[transition-state theory with Eckart tunneling on r2SCAN-D4//ωB97X-D3(BJ)] gas-phase proton-transfer ligand exchange between MoOCl3 and CH3CH(CH3)OH forming MoO(CH3CH(CH3)O)Cl2 + HCl (remark: the same calculation in ωB97M-V missed its lab check on rates; overstated, as the saddle lies below the reactants): decadic logarithm of the reaction rate constant in cm³ per molecule per second at 100 °C in the high-pressure limit = -12.5, decadic logarithm of the reaction rate constant in cm³ per molecule per second at 200 °C in the high-pressure limit = -13.2, decadic logarithm of the reaction rate constant in cm³ per molecule per second at 300 °C in the high-pressure limit = -13.7, decadic logarithm of the reaction rate constant in cm³ per molecule per second at 400 °C in the high-pressure limit = -14.0